{"compound": "α-stannous sulfide", "system": "Ni_Sn defect, 1 of 16 replaced", "method": "PBEsol", "remark": "doubtful: it relaxed to a cell whose proportions differ from the given one's by over 8%", "total magnetic moment per cell [μB]": 0.982, "largest atomic spin magnetic moment [μB]": 0.592}
{"compound": "SrPt2InSb", "space_group": "P21/m", "system": "(010) surface, 4.5 Å film", "method": "HISS+SOC", "density of states N(E) averaged over approximately EF ± 0.2 eV [states/eV per atom]": 0.339}
{"compound": "La2Co4Ge3As", "space_group": "P4mm", "system": "neutral As_i defect, relative to the pure elements, supercell of 30 atoms", "method": "r2SCAN", "formation enthalpy [eV]": 2.69}
{"compound": "Y3Sc2InN6(010) slab", "space_group": "Cmmm", "system": "7.1 Å thick", "method": "PBEsol", "calculated minimum direct band gap [eV]": 1.143}
{"compound": "Hf3TaRh2(110) slab", "space_group": "P4/mmm", "system": "6.9 Å thick", "method": "PET-MAD-S 1.6 (machine-learned potential)", "surface energy σ [J/m2]": 2.07}
{"compound": "ScAl2Si2", "space_group": "P-3m1", "system": "(0001) surface, 6.2 Å film", "method": "HSE12", "electron work function [eV]": 4.22}
{"compound": "Sc4In4Te7Se", "space_group": "R3m", "method": "r2SCAN", "ΔH_mix relative to ScInTe2 (R3m) and ScInSe2 (R3m) [meV atom⁻¹]": 2.680}
{"compound": "Hf4TaMo3Nb4", "space_group": "I4mm", "method": "PET-OMat-S (machine-learned potential)", "G_VRH [GPa]": 14.37, "E_Hill [GPa]": 41.62, "highest zone-center phonon frequency of the computed cell [cm-1]": 217.9, "ΔH_mix relative to HfTaNb (P4/nmm) and HfMoNb (P4/nmm) [meV atom⁻¹]": 11.97, "νH": 0.448}
{"compound": "Hg7STe6", "space_group": "I-4m2", "system": "neutral Hg vacancy (site 1 of 4), 28-atom cell, from the pure elements", "method": "SCAN+rVV10", "remark": "doubtful: it includes the strain energy of another functional's geometry", "formation enthalpy [eV]": 1.79}
{"compound": "Fe6NiGaN2", "space_group": "Fm-3m", "system": "neutral V_Ni defect, relative to the pure elements, supercell of 40 atoms", "method": "r2SCAN", "formation enthalpy [eV]": 0.96}
{"compound": "ScCu2Al3", "space_group": "P6/mmm", "method": "LDA", "density of states N(E) averaged over approximately EF ± 0.4 eV [states/eV per atom]": 0.316}
{"compound": "GaAsS3Se", "space_group": "P1", "system": "neutral Se_S defect (site 3 of 3), relative to the pure elements, supercell of 36 atoms", "method": "MACE-MPA-0 (machine-learned potential)", "formation enthalpy [eV]": 0.06}